crystal & case & theory & remark & result \\
\hline
aqueous cleavage of the Ge-Si bond of Ge(OSiH3)2(SiH3)-SiH3 (a cluster model of SiGe under its native oxide) by water & direct reaction in pure water with 3 more waters included explicitly, no intermediate adduct & ωB97M-V/C-PCM//B3LYP-D4 & this method missed its lab check; the change with temperature is unreliable; ωB97M-V's barriers for Ge and SiGe are far above those from measured etch rates & decadic logarithm of the Eyring–Polanyi rate per bond in s⁻¹ at 80 °C in neat water -13.9; decadic logarithm of the Eyring–Polanyi rate per bond in s⁻¹ at 160 °C in neat water -10.6 \\
rutile TiO$_2$ with 2 Ti replaced by Al and 1 oxygen vacancy in a supercell of 8 formula units & one SQS realization, zero-stress geometry, s.g. Cm, axes in the parent rutile setting with a ≤ b & DFT (LDA) & not checked against measurements & unit cell parameter a 4.521 Å; length of lattice vector b 4.521 Å; c-axis length 2.918 Å; formula unit volume V$_{fu}$ 29.81 Å³; maximum deviation of the cell angles from 90° 2.1 degrees \\